Computed values

[r2SCAN] Pb8Sn2Se5Te5 in P1, triclinic, Cl substitutional on Te (site 2 of 5), 1 out of 10 (remark: doubtful: it includes the strain energy of another functional's geometry): substitution energy = -0.5 eV
[PBEsol] Ca2N in R-3m, rhombohedral, P substitutional on N, 1 out of 16: substitution energy = 0.6 eV
[HSE06+D3(BJ)] 1T-HfTe2 in P-3m1, trigonal, Ge substitutional on Te, 1 out of 18 (remark: doubtful: it includes the strain energy of another functional's geometry): substitution energy = 2.7 eV
[PET-MAD-S 1.6 (machine-learned potential)] Rb2KAg3Sb2 in R-3m, rhombohedral, Na substitutional on K, 1 out of 4: substitution energy = 0.8 eV
[PBEsol] HfTa3C3 in R3m, rhombohedral, W substitutional on Ta (site 3 of 3), 1 out of 12: substitution energy = 0.5 eV
[PET-OMat-S+D3(BJ) (machine-learned potential)] LaTlI, Sr substitutional on La in a sheet, 1 out of 8: substitution energy = -0.1 eV
[r2SCAN] EuMg2Sb2 in P-3m1, La substituting for Eu, 1 in 6: substitution energy = 0.4 eV
[r2SCAN] La3Cu4Al4 in I-42m, tetragonal, Au substitutional on Cu, 1 out of 12: substitution energy = -1.1 eV
[r²SCAN+rVV10] AuI in Fddd, Br substituting for I, 1 in 16: substitution energy = -0.1 eV
[WC] epsilon-CoSi, Nb substitutional on Co, 1 out of 16 (remark: doubtful: it includes the strain energy of another functional's geometry): substitution energy = 2.8 eV
[r2SCAN] FePt2Ni in P4mm, Zn substituting for Fe, 1 in 8: substitution energy = -0.3 eV
[r²SCAN+rVV10] SbTe in P-3m1, trigonal, Be substitutional on Sb (site 2 of 3), 1 out of 18: substitution energy = 0.2 eV
[r²SCAN+D3(BJ)] Sb2Se2Te in R3m, rhombohedral, P substitutional on Sb (next to 3 Se and 3 Te), 1 out of 14: substitution energy = 0.8 eV
[HSE06] Sc2GaAlN4 in Pm, monoclinic, Cd substitutional on Ga, 1 out of 4: substitution energy = 3.7 eV
[TM] MgCuIn4 in I4/mcm, Cd substituting for Mg, 1 in 4 (remark: doubtful: it includes the strain energy of another functional's geometry): substitution energy = 0.2 eV
[PBEsol] AuNi5Te8 in I-4m2, tetragonal, Pt substitutional on Ni (4-fold site), 1 out of 10: substitution energy = -0.3 eV
[SOGGA] CsRbSnI6 in F-43m, Fe substituting for Sn, 1 in 4 (remark: doubtful): substitution energy = 1.7 eV
[r²SCAN+SOC] TiSi2 in P3212, trigonal, Ge substitutional on Ti, 1 out of 9 (remark: doubtful: it includes the strain energy of another functional's geometry): substitution energy = 4.4 eV
[PBEsol+D3] K2LiGaAs2 in Cmce, orthorhombic, Pb substitutional on Ga, 1 out of 4 (remark: doubtful: it includes the strain energy of another functional's geometry): substitution energy = 1.6 eV
[PBEsol] TiS2 in I41/amd, tetragonal, Ru substitutional on Ti, 1 out of 8 (remark: doubtful): substitution energy = 3.2 eV
[PET-OMat-S (machine-learned potential)] SrB4O7 in Pmn21, orthorhombic, Zn substitutional on B (site 2 of 2), 1 out of 16: substitution energy = 4.4 eV
[HSE06] Cs2Ca2PAs in P4mm, tetragonal, La substitutional on Ca, 1 out of 8 (remark: doubtful: it includes the strain energy of another functional's geometry): substitution energy = 0.7 eV
[AM05] RbKNaSb in P-3m1, trigonal, Bi substitutional on Sb, 1 out of 8 (remark: doubtful: it includes the strain energy of another functional's geometry): substitution energy = 0.2 eV
[r2SCAN] C40 CrSi2, Sn substitutional on Cr, 1 out of 9: substitution energy = 7.6 eV